Computed values

gallium arsenide, Se–H defect pair (Se_{As}–H_{i}), charge state 0 by r²SCAN → Bader charge of Ga (one atom 0.8 Å from the defect's centre) 0.74 e, Bader charge of As (mean over 3 atoms 2.5 Å from the defect's centre) -0.67 e, Bader charge of Ga (mean over 3 atoms 4.0 Å from the defect's centre) 0.70 e, Bader charge of Ga (mean over 3 atoms 4.1 Å from the defect's centre) 0.73 e, Bader charge of As (mean over 4 atoms 4.7 Å from the defect's centre) -0.65 e
TiC in Fm-3m, Ga migration by the interstitial mechanism by r²SCAN → Bader charge of Ga (in the lowest state) -0.28 e, magnetic moment of Ga (in the lowest state) 0 μB, relaxation volume (in the lowest state) 18.7 Å³, shortest Ga-C distance (in the lowest state) 2.01 Å, shortest Ga-Ti distance (in the lowest state) 2.36 Å
wurtzite GaN in P63mc, Re on Ga's site, charge 0 by r²SCAN → Bader charge of Ga (one atom 5.0 Å from the defect's centre) 1.61 e
an extra Ga atom in amorphous Ti35Al15N50, relaxed from the largest voids, mean over sites by r²SCAN (remark: a learned potential made the glass) → Bader charge of Ga (at the easiest hop's saddle) 0.29 e, Bader volume of Ga (at the easiest hop's saddle) 15.8 Å³, magnetic moment of Ga (at the easiest hop's saddle) 0 μB, distance from Ga to its nearest atom (at the easiest hop's saddle) 2.02 Å
nickel disilicide in Fm-3m, #225, Ga diffusing interstitially by r²SCAN → Bader charge of Ga (at the transition state) 0.08 e, magnetic moment of Ga (at the transition state) 0 μB, relaxation volume (at the transition state) 21.6 Å³, shortest Ga-Si distance (at the transition state) 2.28 Å, shortest Ga-Ni distance (at the transition state) 2.36 Å
Ta4N5 in I4/m, #87, Ga diffusing interstitially by r²SCAN → Bader charge of Ga (in the lowest state) 1.72 e, magnetic moment of Ga (in the lowest state) 0 μB, relaxation volume (in the lowest state) 6.0 Å³, shortest Ga-N distance (in the lowest state) 2.08 Å
single Ga atom on freestanding 1H-WS2 monolayer with two adjacent S vacancies in the top S layer, adatom binding site reached from the lower side by r2SCAN+rVV10 → Bader charge of Ga 0.67 e, Hirshfeld moment of Ga 0.00 μB, net spin moment 1 μB, shortest Ga-S distance 2.63 Å, shortest Ga-W distance 3.42 Å
an extra Ga atom in amorphous Ru80P20, relaxed from the largest voids, mean over sites by r²SCAN (remark: a learned potential made the glass) → Bader charge of Ga (at the easiest hop's saddle) 0.52 e, Bader volume of Ga (at the easiest hop's saddle) 11.1 Å³, magnetic moment of Ga (at the easiest hop's saddle) 0 μB, distance from Ga to its nearest atom (at the easiest hop's saddle) 2.38 Å
gallium interstitial in amorphous Ni50Zr50, initially placed in the largest voids and relaxed, averaged over sites by r²SCAN (remark: a learned potential made the glass) → Bader charge of Ga (at rest) -0.74 e, Bader volume of Ga (at rest) 17.9 Å³, magnetic moment of Ga (at rest) 0 μB, distance from Ga to its nearest atom (at rest) 2.36 Å
pristine (010) facet of β-phase Ga2O3, surface Ga atom (bonded to 4 O; 0.1 Å below the adsorbate-free surface's top heavy atom; one of 2 alike) beside reacted B2H6 (split into B2H5 (on O) and H (on Ga)), surface concentration Γ = 0.73 nm⁻² by r2SCAN on r2SCAN+rVV10 geometries (remark: the surface is metastable, as it has a lower form; other products may be lower) → Bader charge of Ga (ground state) 1.90 e, Bader charge of Ga (with the core hole, counting its charge) 2.27 e
Ga on Ti's site in amorphous Ti38B25N37, mean over sites by r²SCAN (remark: a learned potential made the glass) → Bader charge of Ga 1.12 e, Bader volume of Ga 11.3 Å³, magnetic moment of Ga 0 μB, distance from Ga to its nearest atom 1.99 Å